At the r2SCAN meta-GGA level, an H atom (neighbours Ga at 1.61 Å (which has 3 O), Zn at 1.91 Å (2 O); nearest O at 2.81 and 2.85 Å) at an O vacancy holding two H (charge 0; as two H on metals; the missing O was bonded to 1 In, 1 Ga and 1 Zn; nearest metals Ga at 1.7 Å, Zn at 1.8 Å, In at 2.7 Å, Zn at 2.8 Å and In at 3.5 Å) in low-density a-InGaZnO$_{4}$ model with ρ = 5.24 g·cm⁻³ (remark: such values missed their lab check, which had only other elements; a learned potential made the glass) shows a quadrupole coupling C_Q of ²H of 0.064 MHz and a field-gradient asymmetry η of 0.32.